Calculated properties

Q: What does r²SCAN+rVV10 give for MoO2Br2 adsorbed on bare W(110) slab (1.13 nm² supercell) (remark: a lower, reacted state exists)?
A: The d(Mo_ads–W_surf), shortest is 2.49 Å, the d(O_ads–W_surf), shortest is 1.97 Å, the d(Br_ads–W_surf), shortest is 2.70 Å, the maximum Mo-Br bond elongation upon adsorption is 18 % and the Bader net charge of the adsorbate is -1.89 e.

Q: What does transition-state theory on ωB97M-V//r²SCAN+rVV10 give for H2 adsorbed on Si(100)-(2×1), with one H on each dimer atom, carrying the product of Ru(dmbd)(CO)3 → Ru(dmbd)(CO)2* + CO (A = 1.18 nm², P = 10 Pa) (remark: not checked against measurements)?
A: The log10(equilibrium coverage) of the molecularly adsorbed species at 250 °C, as a fraction of sites and with reactions neglected is -7.2.

Q: What does transition-state theory on r²SCAN+rVV10 give for the reaction MoCl5 → MoCl4* + Cl* at a full inhibitor layer of butanethiol (bound by BuSH → C4H9S* + ½ H2; 5.9 per nm²) on bare Cu(100) slab (A = 1.01 nm², P = 10 Pa) (remark: not checked against measurements; an unconfirmed saddle; each molecule is taken to wait as the bound ion; the adsorbed precursor is ionized, so this holds only at about one per cell; with estimated vibrations)?
A: The log10 of the prefactor of the reaction from the adsorbed state in s⁻¹ at 400 °C is 12.5 and the log10 of the first-order rate constant for reaction of the adsorbed species, in s⁻¹, at 400 °C is -2.2.

Q: What does transition-state theory on ωB97M-V//r²SCAN+rVV10 give for the reaction HfCl4 → HfCl3* + Cl* (opening one of the surface's Si-O bonds) on α-cristobalite SiO2(101) slab terminated with OCH3 at 4.9 groups/nm² (A = 1.63 nm², P = 10 Pa) (remark: r2SCAN+rVV10 missed its lab check on sticking probabilities; a higher saddle may lie on the way; with estimated vibrations)?
A: The log10 of the first-order rate constant for reaction of the adsorbed species, in s⁻¹, at 250 °C is -5.1.

Task: estimate the transition-state theory on optB88-vdW//r²SCAN+rVV10 result for the reaction Si(OH)(OtBu)3 → C12H27O4Si* + H* (by O-H scission; Si(OH)(OtBu)3 = tris(tert-butoxy)(hydroxy)silane) at a full inhibitor layer of aniline (bound by aniline → C6H6N* + ½ H2; 1.9 per nm²), less one molecule per cell, on bare Ru(0001) slab (A = 1.57 nm², P = 10 Pa) (remark: not checked against measurements; an unconfirmed saddle; assumes that the H is carried off; other bonds change too; with estimated vibrations).
Answer: log10(r_net / s⁻¹) per site at 150 °C, competing reactions neglected 4.2, log10(r_net / s⁻¹) per site at 250 °C, competing reactions neglected 4.2 and log10(r_net / s⁻¹) per site at 350 °C, competing reactions neglected 4.1

Task: estimate the transition-state theory on rev-vdW-DF2//r²SCAN+rVV10 result for the reaction O-H* + HfCl4 → O-HfCl3* + HCl at a full inhibitor layer of dichlorodimethylsilane (bound by SiMe2Cl2 + H* → SiC2H6Cl* + HCl; 3.3 per nm²), less one molecule per cell, on a-HfO2 with a surface OH coverage of 6.7 per nm² (A = 1.19 nm², P = 10 Pa) (remark: not checked against measurements; one patch of a glass that a learned potential made; with estimated vibrations).
Answer: Arrhenius activation energy Ea with the adsorbed state as initial state, T = 250 °C 0.99 eV, log10 of the first-order rate constant for reaction of the adsorbed species, in s⁻¹, at 250 °C 3.5, log10 kr (reverse reaction, kr in s⁻¹) at 250 °C 8.5 and log10 of the reactive sticking probability at 250 °C -6.1

Q: What does transition-state theory on rev-vdW-DF2//r²SCAN+rVV10 give for tetrakis(dimethylamido)hafnium adsorbed on a full inhibitor layer of phenol (bound by phenol → C6H5O* + H*; 1.7 per nm²), less one molecule per cell, on amorphous Si3N4 with 4.3 NH2 and 4.3 NH per nm² (1.16 nm² cell) (remark: not checked against measurements; one patch of a glass that a learned potential made; the slab has a lower form; with estimated vibrations)?
A: The log10(k_des/s⁻¹) for molecular desorption at 150 °C is 11.9.

Q: What does r²SCAN+rVV10 give for the reaction [C7H8N]* + Ru(EtCp)2 → EtCp* + [C7H8N]Ru(EtCp) (Ru(EtCp)2 = bis(ethylcyclopentadienyl)ruthenium) at a full inhibitor layer of p-toluidine (bound by toluidine → C7H8N* + ½ H2; 5.6 per nm²), less one molecule per cell, on TiN(100) (clean surface) (1.78 nm² supercell) (remark: not checked against measurements; a surface atom is drawn up, over an unknown barrier; an inhibitor lifts off the surface, over an unknown barrier; from a constrained structure, not a true saddle; its electronic state is in doubt)?
A: The apparent activation energy relative to the separated reactants is 6.50 eV and the activation barrier from the adsorbed state is 7.23 eV.

Q: What does transition-state theory on rev-vdW-DF2//r²SCAN+rVV10 give for the reaction MoO2Cl2 → MoO2Cl* + Cl* at a full inhibitor layer of (dimethylamino)trimethylsilane (bound by SiMe3(NMe2) → SiC3H9* + C2H6N*; 1.1 per nm²), less one molecule per cell, on Mo(110) surface covered by half a monolayer of oxygen on triply coordinated sites in a (2×1) pattern (A = 1.82 nm², P = 10 Pa) (remark: not checked against measurements; an unconfirmed saddle; with estimated vibrations)?
A: The Arrhenius activation energy Ea with the adsorbed state as initial state, T = 400 °C is 0.43 eV, the log10 of the first-order rate constant for reaction of the adsorbed species, in s⁻¹, at 400 °C is 10.0, the log10 kr (reverse reaction, kr in s⁻¹) at 400 °C is 11.3 and the lg(rf / s⁻¹) per site, reverse reaction excluded, T = 400 °C is 4.2.

Task: estimate the optB88-vdW//r²SCAN+rVV10 result for the reaction [C4H9O3P]* + HfCl4 → Cl* + [C4H9O3P]HfCl3* at a full inhibitor layer of butylphosphonic acid (bound by BuPO3H2 → PC4H10O3* + H*; 2.8 per nm²), less one molecule per cell, on wz-CoO(0001) with 5.7 bridging OH nm⁻², as a model of the native oxide on cobalt (1.40 nm² supercell) (remark: not checked against measurements; this method nearly closes the oxide's gap).
Answer: ΔE, separated reactants → adsorbed products -2.18 eV

Task: estimate the HSE06-D3(BJ)//r²SCAN+rVV10 result for the reaction Si-H* + MoCl5 → Si-Cl* + MoHCl4 on (0001) face of 4H-SiC with a single hydrogen atom on every outermost silicon (0.98 nm² supercell) (remark: r2SCAN+rVV10 missed its lab check on barriers; on the hexagonally stacked one of this polytype's two terraces).
Answer: activation barrier from the adsorbed state 1.29 eV and apparent activation energy relative to the separated reactants 0.72 eV

Q: What does rev-vdW-DF2//r²SCAN+rVV10 give for bis(ethylcyclopentadienyl)ruthenium adsorbed on a full inhibitor layer of butylphosphonic acid (bound by BuPO3H2 → PC4H10O3* + ½ H2; 5.4 per nm²), less one molecule per cell, on bare Co(0001) slab (1.47 nm² supercell) (remark: not checked against measurements)?
A: The molecular adsorption energy, E(surface + molecule) − E(surface) − E(molecule) is -0.68 eV.

Task: estimate the transition-state theory on r²SCAN+rVV10 result for the reaction O-[C8H11O2Si]* + MoCl5 → O-MoCl4* + [C8H11O2Si]Cl at a full inhibitor layer of trimethoxy(phenyl)silane (bound by SiPh(OMe)3 + H* → SiC8H11O2* + CH4O; 1.8 per nm²), less one molecule per cell, on a-Al2O3 with a surface OH coverage of 7.2 per nm² (A = 1.11 nm², P = 10 Pa) (remark: not checked against measurements; an unconfirmed saddle; one patch of a glass that a learned potential made; the slab has a lower form; with estimated vibrations).
Answer: log10(r_net / s⁻¹) per site at 250 °C, competing reactions neglected 0.8, log10(r_net / s⁻¹) per site at 400 °C, competing reactions neglected 1.9 and log10(r_net / s⁻¹) per site at 550 °C, competing reactions neglected 1.4

Q: What does transition-state theory on optB88-vdW//r²SCAN+rVV10 give for H2 adsorbed on a-Ta2O5 (4.7 OH nm⁻²) bearing O-Mo(C6H6)(C6H6·H)* from O-H* + Mo(C6H6)2 → O-Mo(C6H6)(C6H6·H)* (1.27 nm² supercell) (remark: not checked against measurements; one patch of a glass that a learned potential made; the slab has a lower form)?
A: The Arrhenius E_des for intact molecular desorption at 250 °C is 0.01 eV, the log10(k_des/s⁻¹) for molecular desorption at 150 °C is 12.4, the log10(k_des/s⁻¹) for molecular desorption at 250 °C is 12.5, the log10(k_des/s⁻¹) for molecular desorption at 350 °C is 12.5 and the log10(k_des/s⁻¹) for molecular desorption at 450 °C is 12.4.